amorphous InGaZnO4 (cooled at 270 K/ps), O atom (bonded to 1 Ga and 2 Zn at 1.80 to 1.93 Å), defect-free, quenched sample 7
functional: r²SCAN with semicore states
remark: such values missed their lab check; a learned potential made the glass
¹⁷O C_Q: 5.57 MHz